Calculated properties

We ran DFT-PBEsol on a 3-atom manganese nucleus on the surface of monolayer MoS₂ (most stable configuration found, no reaction with the surface) (remark: the same calculation in r2SCAN+rVV10 missed its lab check; rests on an intact structure that is metastable against reacting with the surface; its magnetic state differs between methods) and found that its energy gain per atom on clustering of isolated adatoms (positive if clustering is favorable) is 0.76 eV and its reaction energy for cluster(N) → cluster(N−1) + isolated adatom, all adsorbed is 1.52 eV.
We ran r2SCAN molecular dynamics on the recoil ejection of O from the surface of clean wurtzite ZnO(10-10) surface (one trajectory, outermost O atom with 3 O-Zn bonds to the surface given 9.661 eV at 50° from the outward surface normal, random unshadowed azimuth, cell area 1.34 nm², T = 0 K) (remark: may be off, as the trajectory didn't conserve energy well) and found that its normal kinetic energy of the O atom at 7.75 fs is 3.82 eV, its normal kinetic energy of the O atom at 15.37 fs is 2.89 eV, its normal kinetic energy of the O atom at 25.42 fs is 1.75 eV, its normal kinetic energy of the O atom at 36.67 fs is 1.12 eV, its normal kinetic energy of the O atom at 52.91 fs is 0.60 eV and its normal kinetic energy of the O atom at 74.55 fs is 0.38 eV.
We ran DFT-HSE06 on a Zr atom (bonded to 1 N at 2.02 Å and 7 O at 2.12 to 2.54 Å; bonded to the added N; 1.4 Å into the orthorhombic Hf0.5Zr0.5O2 from the interface) at an O vacancy with added N (charge +1; 0.6 Å into the orthorhombic Hf0.5Zr0.5O2 from the interface) in a stack of orthorhombic Hf0.5Zr0.5O2(100) on amorphous SiO2 (remark: one small model of the interface; the alloy is an ordered stand-in; includes a wider rearrangement of the stack) and found that its q_Zr (IAO, ground state) is 1.54 e.
We ran harmonic transition-state theory on rev-vdW-DF2 on NH₃* dissociation to NH₂* and H* on the Mo(110) surface with 2.3 preadsorbed EtCp ligands per nm² (supercell area of 1.75 nm²) (remark: this method missed its lab check on clean surfaces' barriers; any barrier to entering the layer is left out) and found that its common logarithm of the reaction probability per surface collision from the gas phase at 300 °C, layer blocking not included is -2.8.